crystal, space group, theory, remark, result
RbLiI2, Cmcm, DFT (r2SCAN), doubtful, hole effective mass (harmonic mean over directions) 0.980 m_0
ZrHfLa2N2O4, "C2, no. 5", vdW-DF-cx, -, hole effective mass (harmonic mean over directions) 1.184 m_0; enthalpy of mixing ΔH_mix from the I212121 end members LaHfNO2 and LaZrNO2 0.168 meV per atom
NaLi3Te2, P-4m2, DFT (r2SCAN), -, hole effective mass (harmonic mean over directions) 0.590 m_0
Ba3Se2Te, P-3m1, DFT (r2SCAN), -, hole effective mass (harmonic mean over directions) 0.580 m_0; Voigt–Reuss–Hill shear modulus 21.04 GPa; E_Hill 52.53 GPa; second-order elastic constant C11 61.89 GPa; second-order elastic constant C12 19.31 GPa
Mg2Sb2S4BrCl, Cm, DFT (PBEsol), -, hole effective mass (harmonic mean over directions) 1.766 m_0; Voigt–Reuss–Hill shear modulus 24.71 GPa; E_Hill 61.06 GPa; maximum zone-centre vibrational frequency of the computational cell 347.7 cm⁻¹; enthalpy of mixing ΔH_mix from the C2/m end members MgSbS2Br and MgSbS2Cl -1.273 meV per atom; ν (Hill average) 0.235
gallium antimonate, "P2/c, no. 13", r2SCAN+D3(BJ), doubtful, hole effective mass (harmonic mean over directions) 4.826 m_0
ZnPb2SSe2, "Imm2, no. 44", hybrid DFT (HSE06), doubtful: the gap is so narrow that the bands may be inverted, hole effective mass (harmonic mean over directions) 0.221 m_0
Sn5SSe2Te2, "R3m, no. 160", DFT (r2SCAN), doubtful: the gap is so narrow that the bands may be inverted, hole effective mass (harmonic mean over directions) 2.037 m_0
Al4SiGe3O14, "R-3m, no. 166", DFT (r2SCAN), -, hole effective mass (harmonic mean over directions) 1.105 m_0
AlLaSeS, "Pm, no. 6", mTASK, -, hole effective mass (harmonic mean over directions) 0.625 m_0
ScLu3C2F4, "Cm, no. 8", HSE06+D3(BJ), doubtful, hole effective mass (harmonic mean over directions) 0.873 m_0
Zn2Cd3STe4, "R3m, no. 160", DFT (r2SCAN), -, hole effective mass (harmonic mean over directions) 0.278 m_0
CdMgSi2As4, "I-4, no. 82", DFT-LDA, -, hole effective mass (harmonic mean over directions) 0.205 m_0; Voigt–Reuss–Hill shear modulus 31.65 GPa; E_Hill 82.46 GPa; maximum zone-centre vibrational frequency of the computational cell 392.6 cm⁻¹; enthalpy of mixing ΔH_mix from the I-42d end members MgSiAs2 and CdSiAs2 -1.376 meV per atom; ν (Hill average) 0.303
SnZnCuNaSe4, "I-4, no. 82", DFT (r2SCAN), -, hole effective mass (harmonic mean over directions) 0.332 m_0
MgCd2WO6, R3, DFT (r2SCAN), -, hole effective mass (harmonic mean over directions) 2.508 m_0; Voigt–Reuss–Hill shear modulus 70.13 GPa; E_Hill 180.4 GPa; second-order elastic constant C11 273.9 GPa; second-order elastic constant C12 126.2 GPa
AlAgSiTe4, "I-4, no. 82", DFT (r2SCAN), doubtful, hole effective mass (harmonic mean over directions) 0.342 m_0
TaScN2O, "Ima2, no. 46", DFT (r2SCAN), -, hole effective mass (harmonic mean over directions) 0.416 m_0
Ca4BaO5, "C2/m, no. 12", DFT-LDA, -, hole effective mass (harmonic mean over directions) 0.974 m_0
Cd4ZnTe5, I-4m2, DFT (PBEsol), -, hole effective mass (harmonic mean over directions) 0.148 m_0; Voigt–Reuss–Hill shear modulus 15.50 GPa; E_Hill 41.50 GPa; second-order elastic constant C11 67.54 GPa; second-order elastic constant C12 24.38 GPa
Sr3BaS4, "Cmmm, no. 65", r2SCAN+D4, -, hole effective mass (harmonic mean over directions) 0.583 m_0
PtCa2H4, "I4/mmm, no. 139", DFT (r2SCAN), -, hole effective mass (harmonic mean over directions) 0.332 m_0
BaLi2Na2P2, "R-3m, no. 166", DFT (r2SCAN), doubtful, hole effective mass (harmonic mean over directions) 0.537 m_0
Bi2Ba5OS, "P4/mmm, no. 123", AK13, -, hole effective mass (harmonic mean over directions) 0.386 m_0
B2NP, "Pmn2_1, no. 31", GFN1-xTB (tight binding), -, "hole effective mass (harmonic mean over directions) 0.407 m_0; Voigt–Reuss–Hill shear modulus 187.8 GPa; E_Hill 442.8 GPa; ν (Hill average) 0.179; theoretical Vickers hardness (Hv, empirical model) 28.36 GPa"